Calculated properties

We ran transition-state theory on optB88-vdW//r2SCAN+rVV10 on the reaction Ru(chd)(CO)3 → Ru(chd)(CO)2* + CO* (Ru(chd)(CO)3 = tricarbonyl(1,3-cyclohexadiene)ruthenium) at a full inhibitor layer of acetylacetone (enol) (bound by Hacac → C5H7O2* + ½ H2; 2.7 per nm²) on bare Cu(111) slab (1.48 nm² surface unit cell, gas-phase pressure of 10 Pa) (remark: not checked against measurements; an unconfirmed saddle; the inhibitors move aside, over an unknown barrier; with estimated vibrations) and found that its Arrhenius activation energy for reaction from the adsorbed state (250 °C) is 1.10 eV, its log10(k/s⁻¹) from the adsorbed state at 250 °C is 1.9, its common logarithm of the rate coefficient for the reverse process (per second) at 250 °C is -1.9 and its base-10 logarithm of the reactive sticking coefficient, 250 °C is -12.5.
When tetrakis(dimethylamido)hafnium adsorbed on a full inhibitor layer of butanethiol (bound by BuSH + NH2* → C4H9S* + NH3; 3.4 per nm²), less one molecule per cell, on dimerized Si(100)-(2×1) slab bearing one NH$_2$ per dimer along one side of the row and one H per dimer along the other (1.18 nm² surface unit cell) is calculated with r2SCAN+rVV10, the shortest distance from the molecule's Hf to an inhibitor's H is 3.16 Å and the z(Hf, precursor) − z(top heavy atom, undisturbed layer) is 1.1 Å.
We ran r2SCAN+rVV10 on HfCl4 adsorbed on a full inhibitor layer of pivalic acid (bound by tBuCOOH + OH* → C5H9O2* + H2O; 3.3 per nm²), less one molecule per cell, on amorphous HfO2 with 6.7 OH per nm² (1.19 nm² cell) (remark: not checked against measurements; includes a rearrangement of the surface; one patch of a glass that a learned potential made) and found that its non-dissociative adsorption energy (negative if bound) is -1.94 eV.
We ran transition-state theory on r2SCAN+rVV10 on MoOCl4 adsorbed on a full inhibitor layer of butanethiol (bound by BuSH → C4H9S* + ½ H2; 6.1 per nm²) on bare W(110) (1.48 nm² cell, gas at 10 Pa) (remark: not checked against measurements; each molecule is taken to wait as the bound ion; the adsorbed precursor is ionized, so this holds only at about one per cell; with estimated vibrations) and found that its log10 of the equilibrium fractional coverage by the intact molecule at 400 °C, ignoring reactions is -0.2.
When the reaction MoO2Cl2 → MoO2Cl* + Cl* at a full inhibitor layer of iodoethane (bound by EtI → C2H5* + I*; 2.6 per nm²) on bare Mo(110) slab (1.54 nm² surface unit cell) is calculated with r2SCAN+rVV10 (remark: not checked against measurements; the inhibitors move aside, over an unknown barrier), the reaction energy to the adsorbed products, relative to the separated reactants is -3.40 eV.
We ran transition-state theory on rev-vdW-DF2//r2SCAN+rVV10 on the reaction [C6H5N]H* + Ru(EtCp)2 → [C6H5N]Ru(EtCp)* + EtCpH (Ru(EtCp)2 = bis(ethylcyclopentadienyl)ruthenium) at a full inhibitor layer of aniline (bound by aniline → C6H6N* + H*; 2.7 per nm²) on adsorbate-free amorphous Al$_2$O$_3$ (1.11 nm² surface unit cell, gas-phase pressure of 10 Pa) (remark: not checked against measurements; one patch of a glass that a learned potential made; the separated products may be too high; with estimated vibrations) and found that its E$_a$ for desorption of the gaseous product (Arrhenius, 250 °C) is 0.66 eV and its log10(k$_{des}$/s⁻¹) of the gaseous product at 250 °C is 11.6.
When the reaction Ru(acac)2(CO)2 → Ru(acac)2(CO)* + CO* (Ru(acac)2(CO)2 = bis(acetylacetonato)dicarbonylruthenium) at a full inhibitor layer of bis(dimethylamino)dimethylsilane (bound by SiMe2(NMe2)2 → SiC6H17N2* + ½ H2; 1.9 per nm²), less one molecule per cell, on bare Ru(0001) slab (1.57 nm² surface unit cell) is calculated with r2SCAN+rVV10 (remark: not checked against measurements), the transition-state energy relative to the separated reactants is -2.54 eV, the E$_{TS}$ − E$_{IS}$, with the adsorbed state as initial state (IS) is 0.09 eV, the increase in TS energy caused by the inhibitor, relative to the uninhibited surface, each at its best site is 1.28 eV and the reaction energy to the adsorbed products, relative to the separated reactants is -3.00 eV.
When HfCl4 adsorbed on a full inhibitor layer of butanethiol (bound by BuSH + OH* → C4H9S* + H2O; 5.8 per nm²) on hydroxylated (0001) surface of hexagonal La$_2$O$_3$ with 10.0 OH groups per nm² (1.20 nm² surface unit cell) is calculated with HSE06-D3(BJ)//r2SCAN+rVV10 (remark: not checked against measurements; the slab has a lower form; the surface has many forms, and lower ones may exist), the non-dissociative adsorption energy (negative if bound) is -0.42 eV.
We ran r2SCAN+rVV10 on H2 adsorbed on methylated amorphous SiO2 (a model of SiOCH), with 2.8 Si-CH3 and 1.4 OH per nm², carrying the product of O-H* + Mo(C6H6)2 → O-Mo(C6H6)(C6H6·H)* (1.45 nm² surface unit cell) (remark: one patch of a glass that a learned potential made; the slab may have a lower form) and found that its change in the cell's dipole moment on adsorption (positive if its positive end points outward) is 0.00 e Å, its zero-point energy (ZPE) contribution to the adsorption energy is 0.05 eV and its harmonic-limit adsorption entropy at 250 °C, 1 bar is -68 J/(mol K).
When the reaction C4H9S* → C4H9* + S* at a full inhibitor layer of butanethiol (bound by BuSH → C4H9S* + H*; 4.4 per nm²) on bare NiSi(010), in the setting Pnma, whose b is the shortest axis (1.13 nm² cell) is calculated with transition-state theory on r2SCAN+rVV10 (remark: this method missed its lab check on layers' densities and losses; a lower path may exist; the loss may only thin the layer; the product can fall back, so it assumes a further step that takes 1 s; the products may lie far above their lowest places; the slab has a lower form; with estimated vibrations), the common logarithm of the net per-site reaction rate in s⁻¹ at 150 °C, competition from other reactions ignored is -0.5, the common logarithm of the net per-site reaction rate in s⁻¹ at 250 °C, competition from other reactions ignored is -0.4, the common logarithm of the net per-site reaction rate in s⁻¹ at 350 °C, competition from other reactions ignored is -0.3 and the common logarithm of the net per-site reaction rate in s⁻¹ at 450 °C, competition from other reactions ignored is -0.3.
We ran transition-state theory on HSE06-D3(BJ)//r2SCAN+rVV10 on MoCl5 adsorbed on a full inhibitor layer of acetic acid (bound by AcOH + OH* → C2H3O2* + H2O; 3.4 per nm²), less one molecule per cell, on amorphous WO$_3$ with 4.1 × 10¹⁴ OH/cm² (model of W native oxide) (1.46 nm² surface unit cell) (remark: not checked against measurements; one patch of a glass that a learned potential made; with estimated vibrations) and found that its Arrhenius parameter E$_a$ of molecular desorption at 400 °C is 1.15 eV, its log10 of the molecular desorption rate constant in s⁻¹ at 250 °C is 6.4, its log10 of the molecular desorption rate constant in s⁻¹ at 400 °C is 8.9 and its log10 of the molecular desorption rate constant in s⁻¹ at 550 °C is 10.5.
When the reaction [C4H12NSi]* + Ru(EtCp)2 → EtCp* + [C4H12NSi]Ru(EtCp)* (Ru(EtCp)2 = bis(ethylcyclopentadienyl)ruthenium) at a full inhibitor layer of bis(dimethylamino)dimethylsilane (bound by SiMe2(NMe2)2 + H* → SiC4H12N* + C2H7N; 1.9 per nm²), less one molecule per cell, on amorphous-like RuO$_2$ layer on Ru(0001) with 3.8 surface OH per nm² (modelling Ru's native oxide) (1.57 nm² surface unit cell) is calculated with rev-vdW-DF2//r2SCAN+rVV10 (remark: not checked against measurements; a structure isn't fully relaxed; from a constrained structure, not a true saddle; its electronic state is in doubt; one patch of a glass that a learned potential made), the transition-state energy relative to the separated reactants is 4.22 eV and the E$_{TS}$ − E$_{IS}$, with the adsorbed state as initial state (IS) is 5.05 eV.
We ran transition-state theory on rev-vdW-DF2//r2SCAN+rVV10 on the reaction C4H9S* → C4H8 + SH* at a full inhibitor layer of butanethiol (bound by BuSH + OH* → C4H9S* + H2O; 5.7 per nm²) on OH-terminated wz-CoO(0001), 5.7 bridge-bonded OH per nm², a model for cobalt's native oxide (1.40 nm² surface unit cell) (remark: r2SCAN+rVV10 missed its lab check on layers' densities and losses; a lower path may exist; a structure isn't fully relaxed; this method nearly closes the oxide's gap) and found that its forward activation energy from the Arrhenius equation at 250 °C is 1.76 eV, its log10 of the forward reaction rate constant in s⁻¹, T = 250 °C is -3.2 and its common logarithm of the rate coefficient for the reverse process (per second) at 250 °C is 3.0.
We ran r2SCAN+rVV10 on the reaction N-H* + Ru(dmbd)(CO)3 → N-Ru(CO)3(dmbd·H)* (Ru(dmbd)(CO)3 = tricarbonyl(2,3-dimethylbutadiene)ruthenium) on NH-terminated TiN(111) (a full NH monolayer on the sites of the next N layer) (0.93 nm² surface unit cell) (remark: not checked against measurements; the path was followed in a higher electronic state) and found that its adsorbed-product state energy with respect to the isolated reactants (with annealing of the surface) is 0.53 eV.
We ran r2SCAN+rVV10 on the reaction Ge-H* + Si3H8 → Ge-SiH2(SiH3)* + SiH4 on Si0.5Ge0.5(100)-(2×1), with one H on each dimer atom (1.22 nm² cell) (remark: one random arrangement of the alloy) and found that its d$_{TS}$(H–Si) of the bond formed in the reaction is 1.62 Å, its d$_{TS}$(Si–Ge) of the bond formed in the reaction is 3.48 Å, its d$_{TS}$(Ge–H) of the bond cleaved in the reaction is 2.30 Å, its interatomic Si–Si distance at the TS for a bond that breaks is 2.75 Å and its lower limit on the imaginary-mode wavenumber at the TS is 448 cm⁻¹.
When the reaction C2H5O* → C2H5* + O* at a full inhibitor layer of ethanol (bound by EtOH → C2H5O* + ½ H2; 5.4 per nm²) on bare Co(0001) (1.47 nm² cell) is calculated with transition-state theory on r2SCAN+rVV10 (remark: this method missed its lab check on layers' densities and losses; with estimated vibrations), the decadic logarithm of the prefactor k$_0$ (in s⁻¹) for the forward step at 250 °C is 13.1 and the log10 of the forward reaction rate constant in s⁻¹, T = 250 °C is 0.0.
We ran transition-state theory on rev-vdW-DF2//r2SCAN+rVV10 on MoCl5 adsorbed on a full inhibitor layer of phenol (bound by phenol → C6H5O* + H*; 1.7 per nm²) on non-crystalline Si$_3$N$_4$ with 4.3 surface NH$_2$ and 4.3 surface NH per square nanometer (1.16 nm² surface unit cell, gas-phase pressure of 10 Pa) (remark: not checked against measurements; one patch of a glass that a learned potential made; the slab has a lower form; with estimated vibrations) and found that its log10 of the equilibrium fractional coverage by the intact molecule at 400 °C, ignoring reactions is -4.8.